Calculated properties

## interstitial H in amorphous InGaZnO4 (cooled at 3 K/ps), mean over 5 sites with 1 In + 2 Zn around the hydroxyl's O
DFT-HSE06 results
remark: a learned potential made the glass; not checked against measurements
lowest single-hop barrier, charge +1, proton hopping to another O: 0.71 eV

## hydrogen interstitial defect in a-In-Ga-O, In/Ga = 2/1, per-site values, averaged
HSE06 (relaxed in HSE06) results
remark: a learned potential made the glass; not checked against measurements
lowest single-hop barrier, charge +1, proton hopping to another O: 0.74 eV

## V_O in amorphous In-Ga-Zn-O (In:Ga:Zn = 3:2:1 at. ratio), per-site values, averaged
DD-PBE0 results
remark: a learned potential made the glass; not checked against measurements
lowest single-hop barrier, charge +2, vacancy moving: 0.64 eV

## an O vacancy holding one H in amorphous In-Ga-Zn oxide (In:Ga:Zn = 5:1:6), mean over 5 sites with 2 In + 2 Zn around the site
DFT-HSE06 results
remark: a learned potential made the glass; not checked against measurements; in r2SCAN it would probably ionise first at some sites
lowest E_m for one H jump from metal to metal, charge +1: 1.61 eV